According to LDA, MoSnSe4 (space group P-6m2) (remark: doubtful: it includes the strain energy of another functional's geometry) has a ΔE_f of -0.3 eV/atom.
At the PBEsol level, ordered NiGe0.5Si0.5 (space group Cm, No. 8) (remark: doubtful: it includes the strain energy of another functional's geometry) shows a ΔE_f of -0.4 eV/atom.